First-principles data

Q: What does HSE06 give for Mg2ZnBeTe4 (Pmn2_1, orthorhombic) (carriers: holes)?
A: The HSE06 hole effective mass along the lightest direction is 0.36 m₀, the largest eigenvalue of the HSE06 hole effective mass tensor is 1.15 m₀, the assured DOS mass md* for holes from HSE06 is 0.60 m₀, the valence-band Nv*K* at the HSE06 level is 0.9, the assured valence-band Fermi surface complexity factor Nv*K* from HSE06 is 0.9 and the minimum same-k energy spacing between the topmost valence band and the next near the valence band maximum in HSE06 is 0.05 eV.

Q: What does HSE06 give for Zn4GaAlAs2Se4 (P2, monoclinic) (carriers: holes)?
A: The HSE06 hole effective mass along the lightest direction is 0.54 m₀, the largest eigenvalue of the HSE06 hole effective mass tensor is 0.81 m₀, the assured DOS mass md* for holes from HSE06 is 0.66 m₀, the valence-band Nv*K* at the HSE06 level is 1.0, the assured valence-band Fermi surface complexity factor Nv*K* from HSE06 is 1.0 and the minimum same-k energy spacing between the topmost valence band and the next near the valence band maximum in HSE06 is 0.03 eV.

Q: What does HSE06 give for Mg2ZnP3H3 (C2, monoclinic) (carriers: holes)?
A: The HSE06 hole effective mass along the lightest direction is 0.26 m₀, the largest eigenvalue of the HSE06 hole effective mass tensor is 2.56 m₀, the assured DOS mass md* for holes from HSE06 is 1.21 m₀, the valence-band Nv*K* at the HSE06 level is 2.6, the assured valence-band Fermi surface complexity factor Nv*K* from HSE06 is 2.6 and the minimum same-k energy spacing between the topmost valence band and the next near the valence band maximum in HSE06 is 0.22 eV.

Task: estimate the HSE06 result for CaAg2Sn2Cl8 (Pnn2) (carriers: holes).
Answer: HSE06 hole effective mass along the lightest direction 0.44 m₀, largest eigenvalue of the HSE06 hole effective mass tensor 1.98 m₀, assured DOS mass md* for holes from HSE06 0.68 m₀, valence-band Nv*K* at the HSE06 level 1.2, assured valence-band Fermi surface complexity factor Nv*K* from HSE06 1.2 and minimum same-k energy spacing between the topmost valence band and the next near the valence band maximum in HSE06 0.11 eV

Q: What does HSE06 give for ordered In0.5Al0.5S (C2/c, monoclinic) (carriers: holes)?
A: The HSE06 hole effective mass along the lightest direction is 0.59 m₀, the largest eigenvalue of the HSE06 hole effective mass tensor is 3.84 m₀, the assured DOS mass md* for holes from HSE06 is 1.76 m₀, the valence-band Nv*K* at the HSE06 level is 1.7, the assured valence-band Fermi surface complexity factor Nv*K* from HSE06 is 1.7 and the minimum same-k energy spacing between the topmost valence band and the next near the valence band maximum in HSE06 is 0.22 eV.

Task: estimate the HSE06 result for MgBeTe2 (Pna2_1, orthorhombic) (carriers: holes).
Answer: HSE06 hole effective mass along the lightest direction 0.42 m₀, largest eigenvalue of the HSE06 hole effective mass tensor 1.02 m₀, assured DOS mass md* for holes from HSE06 0.59 m₀, valence-band Nv*K* at the HSE06 level 0.9, assured valence-band Fermi surface complexity factor Nv*K* from HSE06 0.9 and minimum same-k energy spacing between the topmost valence band and the next near the valence band maximum in HSE06 0.04 eV

Task: estimate the HSE06 result for TlGaTe2 (C2/c, monoclinic) (carriers: holes).
Answer: HSE06 hole effective mass along the lightest direction 0.20 m₀, largest eigenvalue of the HSE06 hole effective mass tensor 0.48 m₀, assured DOS mass md* for holes from HSE06 0.32 m₀, valence-band Nv*K* at the HSE06 level 1.0, assured valence-band Fermi surface complexity factor Nv*K* from HSE06 1.0 and minimum same-k energy spacing between the topmost valence band and the next near the valence band maximum in HSE06 0.33 eV

Task: estimate the HSE06 result for ordered Mg3As1.5P0.5 (Ia-3, cubic) (carriers: holes).
Answer: HSE06 hole effective mass along the lightest direction 1.29 m₀, largest eigenvalue of the HSE06 hole effective mass tensor 1.29 m₀, assured DOS mass md* for holes from HSE06 1.90 m₀, valence-band Nv*K* at the HSE06 level 1.8, assured valence-band Fermi surface complexity factor Nv*K* from HSE06 1.8 and minimum same-k energy spacing between the topmost valence band and the next near the valence band maximum in HSE06 0.00 eV

Q: What does HSE06 give for Cu3Al3Si5P8Se4 (I-4, tetragonal) (carriers: holes)?
A: The HSE06 hole effective mass along the lightest direction is 0.78 m₀, the largest eigenvalue of the HSE06 hole effective mass tensor is 1.18 m₀, the assured DOS mass md* for holes from HSE06 is 1.18 m₀, the valence-band Nv*K* at the HSE06 level is 1.6, the assured valence-band Fermi surface complexity factor Nv*K* from HSE06 is 1.6 and the minimum same-k energy spacing between the topmost valence band and the next near the valence band maximum in HSE06 is 0.02 eV.

Task: estimate the HSE06 result for Sr3PbSe4 (Pm-3m, cubic) (carriers: holes).
Answer: HSE06 hole effective mass along the lightest direction 0.14 m₀, largest eigenvalue of the HSE06 hole effective mass tensor 0.14 m₀, assured DOS mass md* for holes from HSE06 0.13 m₀, valence-band Nv*K* at the HSE06 level 0.8, assured valence-band Fermi surface complexity factor Nv*K* from HSE06 0.8 and minimum same-k energy spacing between the topmost valence band and the next near the valence band maximum in HSE06 1.15 eV

Q: What does HSE06 give for RbErS2 (R-3m, rhombohedral) (carriers: holes) (remark: without spin-orbit coupling)?
A: The HSE06 hole effective mass along the lightest direction is 0.60 m₀, the largest eigenvalue of the HSE06 hole effective mass tensor is 4.79 m₀, the assured DOS mass md* for holes from HSE06 is 1.74 m₀, the valence-band Nv*K* at the HSE06 level is 2.9, the assured valence-band Fermi surface complexity factor Nv*K* from HSE06 is 2.9 and the minimum same-k energy spacing between the topmost valence band and the next near the valence band maximum in HSE06 is 0.00 eV.

Task: estimate the HSE06 result for CuAlTeS (Cc, monoclinic) (carriers: holes).
Answer: HSE06 hole effective mass along the lightest direction 0.33 m₀, largest eigenvalue of the HSE06 hole effective mass tensor 1.44 m₀, assured DOS mass md* for holes from HSE06 0.61 m₀, valence-band Nv*K* at the HSE06 level 1.0, assured valence-band Fermi surface complexity factor Nv*K* from HSE06 1.0 and minimum same-k energy spacing between the topmost valence band and the next near the valence band maximum in HSE06 0.19 eV

Task: estimate the HSE06 result for SrCa2Pb4S7 (C2/m, monoclinic) (carriers: holes).
Answer: HSE06 hole effective mass along the lightest direction 0.27 m₀, largest eigenvalue of the HSE06 hole effective mass tensor 3.17 m₀, assured DOS mass md* for holes from HSE06 0.86 m₀, valence-band Nv*K* at the HSE06 level 2.7, assured valence-band Fermi surface complexity factor Nv*K* from HSE06 2.7 and minimum same-k energy spacing between the topmost valence band and the next near the valence band maximum in HSE06 0.06 eV

Task: estimate the HSE06 result for Ag4SnGe3P4H12I8Br4 (P1, triclinic) (carriers: holes).
Answer: HSE06 hole effective mass along the lightest direction 0.33 m₀, largest eigenvalue of the HSE06 hole effective mass tensor 1.32 m₀, assured DOS mass md* for holes from HSE06 0.57 m₀, valence-band Nv*K* at the HSE06 level 1.1, assured valence-band Fermi surface complexity factor Nv*K* from HSE06 1.1 and minimum same-k energy spacing between the topmost valence band and the next near the valence band maximum in HSE06 0.39 eV

Task: estimate the HSE06 result for CdBeTe2 (Pna21) (carriers: holes).
Answer: HSE06 hole effective mass along the lightest direction 0.33 m₀, largest eigenvalue of the HSE06 hole effective mass tensor 1.01 m₀, assured DOS mass md* for holes from HSE06 0.45 m₀, valence-band Nv*K* at the HSE06 level 0.9, assured valence-band Fermi surface complexity factor Nv*K* from HSE06 0.9 and minimum same-k energy spacing between the topmost valence band and the next near the valence band maximum in HSE06 0.06 eV

Task: estimate the HSE06 result for ordered BeTe0.5Se0.5 (Pna2_1, orthorhombic) (carriers: holes).
Answer: HSE06 hole effective mass along the lightest direction 0.40 m₀, largest eigenvalue of the HSE06 hole effective mass tensor 1.04 m₀, assured DOS mass md* for holes from HSE06 0.49 m₀, valence-band Nv*K* at the HSE06 level 0.9, assured valence-band Fermi surface complexity factor Nv*K* from HSE06 0.9 and minimum same-k energy spacing between the topmost valence band and the next near the valence band maximum in HSE06 0.12 eV

Task: estimate the HSE06 result for Mg7AlSbTe7 (Pmm2, orthorhombic) (carriers: holes).
Answer: HSE06 hole effective mass along the lightest direction 0.33 m₀, largest eigenvalue of the HSE06 hole effective mass tensor 7.72 m₀, assured DOS mass md* for holes from HSE06 1.05 m₀, valence-band Nv*K* at the HSE06 level 1.6, assured valence-band Fermi surface complexity factor Nv*K* from HSE06 1.6 and minimum same-k energy spacing between the topmost valence band and the next near the valence band maximum in HSE06 0.03 eV

Q: What does HSE06 give for ZnBe3Se3S (Pmn2_1, orthorhombic) (carriers: holes)?
A: The HSE06 hole effective mass along the lightest direction is 0.38 m₀, the largest eigenvalue of the HSE06 hole effective mass tensor is 1.30 m₀, the assured DOS mass md* for holes from HSE06 is 0.62 m₀, the valence-band Nv*K* at the HSE06 level is 1.0, the assured valence-band Fermi surface complexity factor Nv*K* from HSE06 is 1.0 and the minimum same-k energy spacing between the topmost valence band and the next near the valence band maximum in HSE06 is 0.11 eV.

Q: What does HSE06 give for Ba3PO2N2H (C2/c, monoclinic) (carriers: holes)?
A: The HSE06 hole effective mass along the lightest direction is 1.29 m₀, the largest eigenvalue of the HSE06 hole effective mass tensor is 7.06 m₀, the assured DOS mass md* for holes from HSE06 is 4.06 m₀, the valence-band Nv*K* at the HSE06 level is 2.6, the assured valence-band Fermi surface complexity factor Nv*K* from HSE06 is 2.4 and the minimum same-k energy spacing between the topmost valence band and the next near the valence band maximum in HSE06 is 0.00 eV.